DFT results

At the DFT (PBEsol) level, a lone Mo adatom on the Pt-alloyed Al(111) surface, with Pt in 25% of top-layer sites (remark: not checked against measurements; the search for paths was incomplete; a lower site may have been missed; the adatom is metastable, as it's lower once it enters or rearranges the surface; it may sink or react before it hops; a saddle lies slightly off the traced path; the added element's arrangement is assumed) shows an activation barrier for atomic exchange between the adatom and the surface layer of 0.005 eV.
At the DFT (PBEsol) level, Co/Co(2 ML)/Rh(111) (single adatom, pseudomorphic film) (remark: not checked against measurements; a lower route may have been missed; it's partly embedded in the top layer; the added element's arrangement is assumed) shows an activation barrier for atomic exchange between the adatom and the surface layer of 0.453 eV.